DFT results

1. Sr₂CaP₂ (#36), absolute temperature 300 K: r2SCAN+rVV10 κ_L,a 2.4 W/(m K), phonon thermal conductivity along b 1.8 W/(m K), c-axis phonon thermal conductivity k_ph 1.8 W/(m K)
2. Pb4ZrTi3O12 (I4mm), electrons: r2SCAN with spin–orbit coupling (S²σ/τ)_max at T = 300 K 13 ×10¹⁰ W/(m K² s), (S²σ/τ)_max at T = 600 K 23 ×10¹⁰ W/(m K² s), (S²σ/τ)_max at T = 900 K 30 ×10¹⁰ W/(m K² s)
3. La4Bi2O9 (P1): r²SCAN (remark: signs depend on the cell's orientation) EO coefficient r11 -5.55 pm/V, EO coefficient r22 -3.35 pm/V, EO coefficient r52 3.06 pm/V, EO coefficient r41 2.80 pm/V, EO coefficient r21 -2.52 pm/V, EO coefficient r61 -2.46 pm/V
4. K₂B₂S₇ (#15): r²SCAN K-projected mean phonon frequency 99 cm⁻¹, B-projected mean phonon frequency 623 cm⁻¹, S-projected mean phonon frequency 268 cm⁻¹
5. LaZn₂PN₄ (#121), n-type conduction: r2SCAN with spin–orbit coupling S (300 K, doping 1e+18 cm⁻³) -353 μV K⁻¹, S (300 K, doping 1e+19 cm⁻³) -169 μV K⁻¹, S (300 K, doping 1e+20 cm⁻³) -49 μV K⁻¹
6. ThNCl (P4/nmm), holes: HSE06 with spin–orbit coupling S (300 K, doping 1e+18 cm⁻³) 699 μV K⁻¹, S (300 K, doping 1e+19 cm⁻³) 501 μV K⁻¹, S (300 K, doping 1e+20 cm⁻³) 303 μV K⁻¹, S (300 K, doping 1e+21 cm⁻³) 113 μV K⁻¹
7. Zr₂NiP₂ (#194): r2SCAN with spin–orbit coupling (remark: The undoped crystal's own electrons and holes change the coefficient by 10 μV/K or more up to 10²¹ per cm³ at 300 K, up to 10²¹ at 600 K and up to 10²¹ at 900 K, and the second set's often at heavier doping and lower temperature too. Those values, of which some even have their sign reversed, hang on the overlap, and on giving electrons and holes the same relaxation time. r2SCAN can close a real gap. HSE06 gives these bands no gap) undoped electrical conductivity over relaxation time at 300 K 110 ×10¹⁸ per Ω m s, undoped electrical conductivity over relaxation time at 600 K 120 ×10¹⁸ per Ω m s, undoped electrical conductivity over relaxation time at 900 K 130 ×10¹⁸ per Ω m s
8. SrYAgSe₂S (#63): r2SCAN with spin–orbit coupling undoped Seebeck coefficient at 900 K in the density-of-states scattering model -556 μV K⁻¹